r2SCAN+rVV10 gives Ba2ZnSi2O7 (C2/c) (remark: without LO-TO splitting) a highest-frequency Γ mode without LO–TO splitting of 988 1/cm.
r2SCAN+rVV10 predicts that CaGeP<sub>2</sub>S<sub>6</sub> (Pc) (remark: without LO-TO splitting) has a highest-frequency Γ mode without LO–TO splitting of 627 1/cm.